Calculated properties

We ran DFT-PBEsol on Cu2S3Si (space group Cmc2_1) (-3% biaxial strain in the (001) plane, other dimensions held) and found that its lowest ω_opt(Γ) (< 0 if imaginary) is 66.43 cm^-1.
When CsAcSe2 (space group P63/mmc) (+0.8% biaxial strain in the (11-20) plane) is calculated with DFT (r2SCAN), the strain energy is 0.902 meV atom⁻¹ and the ⟨σ_∥⟩ (tension positive) is 0.460 GPa.
We ran DFT (LDA) on BiFNa2Sr (space group P4/mmm) and found that its elastic constant C33 is 86.00 GPa, its elastic constant C44 is 23.70 GPa, its VRH Poisson's ratio is 0.204, its longitudinal wave velocity of the polycrystalline aggregate is 3.837 km/s, its polycrystalline transverse sound velocity is 2.340 km/s and its θ_D^el is 271.7 K.
When AgCuHgSiTe4 (space group I-4) is calculated with DFT-PBEsol, the volume per atom is 28.9 Å^3/atom.